With HSE06, we obtain for the (110) surface of Fr4HfTe4 (space group I-42m) (5.5 Å film) a CBM depth below vacuum of 1.8 eV.

With rVV10, we obtain for ReTl₂Br₆ (space group C2/m) (remark: not the ground state) a magnetic moment per atom of 0.3 μ_B/atom.

With PBEsol, we obtain for CdPt₂Ca₂ (space group Immm) an average volume per atom of 22 Å3/atom.

With r2SCAN, we obtain for a neutral Cd interstitial in Mg2CdZn3O6 (space group Pm) (24-atom cell) a theoretical max. energy gap near E_F of 0.685 eV and a theoretical energy of the lowest unoccupied state relative to the highest occupied state of 0.675 eV.

With vdW-DF-C09, we obtain for the (010) facet of Pd₃MgP (space group P2₁/m) (slab thickness = 5.9 Å) (remark: doubtful: it includes the strain energy of another functional's geometry) a γ_surf of 1.4 J/m².

Calculations on ScSeCl (space group Pmmn) with HSE06+D3 yield a cell length a of 3.749 Å, a b lattice parameter of 5.354 Å, a lattice constant c of 7.582 Å, a calculated density of 3.478 g/cm³, a ⟨d_NN⟩ of 2.565 Å and an average layer spacing d_avg of 7.582 Å.

Calculations on a neutral vacancy on the carbon sublattice (V_{C}) (site 2 of 2) in In₂Zr₈C₃N₃ (space group P-3m1) (supercell size: 48 atoms) with r²SCAN+SOC yield a DOS near E_F (about ±0.4 eV) of 0.316 states/eV per atom.

Calculations on hafnium germanate (space group I4₁/amd) with optB86b-vdW yield a CBM effective mass of 0.46 mₑ.